DFT results

When Al(111) + 4.8 S/nm² (adsorbed on the bare surface) (0.83 nm² slab cell) is calculated with r²SCAN+rVV10 (remark: from a provisional projection), the mean ICOHP of the intact back bonds to Al before the modification (surface Al bonded to 1 S of the added atoms) is -1.97 eV and the mean ICOHP of the intact back bonds to Al after the modification (surface Al bonded to 1 S of the added atoms) is -1.77 eV. When AlN(10-10), with one NH2 on each top Al and one H on each top N, after adsorbing 8.6 HF per nm² (0.93 nm² slab cell) is calculated with r²SCAN+rVV10 (remark: a rebuilt layer, which a real surface needn't reach; from a provisional projection), the mean ICOHP of the intact back bonds to Al before the modification (surface N bonded to 1 H of the added atoms) is -5.67 eV and the mean ICOHP of the intact back bonds to Al after the modification (surface N bonded to 1 H of the added atoms) is -5.54 eV.